DFT results

H interstitial near the amorphous Al2O3/amorphous Si3N4 interface, 4.0 Å into the amorphous Si3N4 from interface 2, bonded to 1 N at charge +1, bonded to 1 N at charge -1 | HSE06 hybrid DFT (remark: one site in one model; a metastable level; the H stays a proton, with its electrons on the stack's own atoms; this method missed its lab check; includes rebonding) | vertical level above valence band of amorphous Si3N4 (charge 0 to -1): 1.77 eV | relaxation energy after the vertical transition (charge 0 to -1): 1.30 eV | mass-weighted displacement ΔQ between the charge states (0/-1): 6.1 amu^½ Å